DFT results

HSE06 run on Cu2SiSe3 in Cc finished: calculated direct gap Eg^dir = 1.40 eV, calculated Eg (with SOC) = 1.36 eV
r2SCAN+rVV10 run on BaAu2Sb2 in P21/m, (111) surface finished: surface formation energy = 0.71 J/m²
r2SCAN+rVV10 run on AgBi3Te5 in P3m1 finished: magnetic moment per atom = 0.00 μB per atom
r2SCAN run on intermetallic HfNb2Re(013) in #71 finished: vacuum work function = 3.73 eV